MgCd2Zn2O5 (C222); r2SCAN; reflectance at 589 nm: 12.81 %; refractive index at 589 nm: 2.033; extinction coefficient at 589 nm: 0.356; refractive index at 193 nm: 1.930; extinction coefficient at 193 nm: 0.472
CuFeHf<sub>4</sub>P<sub>2</sub> (Pm); r2SCAN; shortest distance from Hf to its first shell of neighbours: 2.568 Å; longest distance from Hf to its first shell of neighbours: 2.957 Å
Al<sub>4</sub>Pt<sub>2</sub>WTi (Pmm2), -1% isotropic strain within the (001) plane; PET-MAD-S 1.6 (machine-learned potential); energy relative to the unstrained cell: 2.636 meV/atom; mean in-plane stress, positive in tension: -2.827 GPa
Al<sub>5</sub>Co<sub>2</sub> (P6<sub>3</sub>/mmc), -0.8% isotropic strain within the (11-20) plane; r2SCAN; lattice constant c: 7.451 Å; density: 4.511 g/cm³; mean distance to the nearest neighbour: 2.356 Å; shortest distance from Al to its first shell of neighbours: 2.308 Å; longest distance from Al to its first shell of neighbours: 3.091 Å; strain normal to the (11-20) plane: 0.513 %; vs lab value: unstrained Al5Co2 (P63/mmc): density = 4.329 g/cm³ (X-ray); unstrained Al5Co2 (hexagonal, P63/mmc): a = 7.671, c = 7.62 Å